{"formula": "Ba3NiON2", "sg": "P4/mmm", "xc": "r2SCAN", "remark": "without LO-TO splitting", "highest-frequency Γ mode without LO–TO splitting [cm⁻¹]": 745}
{"formula": "Na3GeTe3", "sg": "P21/c, No. 14", "xc": "r2SCAN+rVV10", "rms vibrational amplitude of sodium along a single axis at T = 0 K [Å]": 0.087, "rms vibrational amplitude of germanium along a single axis at T = 0 K [Å]": 0.044, "rms vibrational amplitude of tellurium along a single axis at T = 0 K [Å]": 0.049}
{"formula": "Ca4Al2Si2O11", "sg": "C2, No. 5", "xc": "r2SCAN", "remark": "signs depend on the cell's orientation", "piezoelectric polarisation per unit strain, e14 [C/m2]": 0.06, "piezoelectric polarisation per unit strain, e16 [C/m2]": 0.37, "piezoelectric polarisation per unit strain, e21 [C/m2]": 0.29, "piezoelectric polarisation per unit strain, e22 [C/m2]": -0.04, "piezoelectric polarisation per unit strain, e23 [C/m2]": -0.21, "piezoelectric polarisation per unit strain, e25 [C/m2]": -0.02}
{"formula": "Sr3Al3Ge2SbO14", "sg": "P321, No. 150", "case": "T/K = 600", "xc": "r2SCAN", "3rd-order/2nd-order force ratio in percent for thermal displacements with classical statistics": 21, "100 × τ_4ph⁻¹/τ_total⁻¹ for heat-carrying modes": 24, "tunnelling contribution as a percentage of thermal conductivity": 46}